Computed values

MgCoZn$_2$ (I4/mmm, tetragonal) was studied in r²SCAN, where its interband ε2 (3 eV) equals 20 and its interband ε2 (5 eV) equals 6.0. Within r2SCAN+rVV10, RhSnS$_4$ (C2/m, monoclinic) is found to have an interband ε2 (0.5 eV) of 25, an interband ε2 (0.75 eV) of 15, an interband ε2 (1 eV) of 9.2, an interband ε2 (1.25 eV) of 4.2, an interband ε2 (1.5 eV) of 2.9 and an interband ε2 (2 eV) of 1.6. YZn$_{17}$Al (R3m, rhombohedral) was studied in r²SCAN, where its interband ε2 (0.5 eV) equals 141, its interband ε2 (0.75 eV) equals 105, its interband ε2 (1 eV) equals 73, its interband ε2 (1.25 eV) equals 44, its interband ε2 (1.5 eV) equals 46 and its interband ε2 (2 eV) equals 37. Zr$_6$PdSb$_2$ (P$\bar{6}$2m, hexagonal) was studied in r²SCAN, where its interband ε2 (3 eV) equals 12 and its interband ε2 (5 eV) equals 9.6. HfZrZn2Al (Amm2) was studied in r²SCAN, where its interband ε2 (3 eV) equals 14 and its interband ε2 (5 eV) equals 11. Within r²SCAN, SrNi$_4$Ge$_6$ (I$\bar{4}$2m, tetragonal) is found to have an interband ε2 (0.5 eV) of 92, an interband ε2 (0.75 eV) of 47, an interband ε2 (1 eV) of 32, an interband ε2 (1.25 eV) of 20, an interband ε2 (1.5 eV) of 20 and an interband ε2 (2 eV) of 25. Within r²SCAN, SrPd2Zn2 (I4/mmm) is found to have an interband ε2 (0.5 eV) of 55, an interband ε2 (0.75 eV) of 58, an interband ε2 (1 eV) of 46, an interband ε2 (1.25 eV) of 36, an interband ε2 (1.5 eV) of 20 and an interband ε2 (2 eV) of 9.4. La$_2$Pt$_4$In$_5$ (Fmmm, orthorhombic) was studied in r²SCAN, where its interband ε2 (3 eV) equals 13 and its interband ε2 (5 eV) equals 7.0. Rh4TbB4 (No. 137) was studied in r²SCAN, where its interband ε2 (3 eV) equals 16 and its interband ε2 (5 eV) equals 9.0. La$_2$Rh$_2$AsPO$_2$ (P4mm, tetragonal) was studied in r²SCAN, where its interband ε2 (0.5 eV) equals 7.9, its interband ε2 (0.75 eV) equals 7.7, its interband ε2 (1 eV) equals 7.8, its interband ε2 (1.25 eV) equals 3.2, its interband ε2 (1.5 eV) equals 2.1 and its interband ε2 (2 eV) equals 6.5. Sc$_2$MgIn$_2$ (P4/mbm, tetragonal) was studied in r²SCAN, where its interband ε2 (0.5 eV) equals 84, its interband ε2 (0.75 eV) equals 37, its interband ε2 (1 eV) equals 22, its interband ε2 (1.25 eV) equals 28, its interband ε2 (1.5 eV) equals 22 and its interband ε2 (2 eV) equals 10. Within r²SCAN, La$_5$PtIn$_2$ (Pbam, orthorhombic) is found to have an interband ε2 (0.5 eV) of 76, an interband ε2 (0.75 eV) of 52, an interband ε2 (1 eV) of 36, an interband ε2 (1.25 eV) of 28, an interband ε2 (1.5 eV) of 22 and an interband ε2 (2 eV) of 17.